compound, space group, system, method, remark, result
Ba2ZrTiO6, Pmm2, at 9 GPa, rigid-ion Morse (force field), doubtful, volume 13.2 Å^3/atom
BaTiO2S, #6, -, PBE, -, calculated bandgap 1.74 eV
SrSnS3, R3m, at 3 GPa, HSEsol, -, calculated bandgap 0.69 eV
ordered MoS0.5SeTe0.5, #156, -0.8% biaxial strain parallel to (0001), GW (G0W0@PBE), -, calculated bandgap 0.90 eV